First-principles data

Ga$_{2}$S$_{3}$ analogue of monolayer α-In$_{2}$Se$_{3}$, -2% in-plane biaxial strain, relaxed starting from a polar phase, metal coordination number 4 in the lower sublayer and 6 in the upper by HSE06 on r2SCAN+rVV10 geometries (remark: not checked against measurements) -> out-of-plane 2D polarization (positive upward) -15.24 pC/m, electrostatic potential step (vacuum above minus below) -1.721 V
monolayer α-In$_{2}$Se$_{3}$, -4% in-plane biaxial strain, relaxed starting from a polar phase, metal coordination number 4 in the lower sublayer and 6 in the upper by HSE06 on r2SCAN+rVV10 geometries (remark: not checked against measurements; another form is lower than the polar one) -> out-of-plane 2D polarization (positive upward) -12.83 pC/m, electrostatic potential step (vacuum above minus below) -1.449 V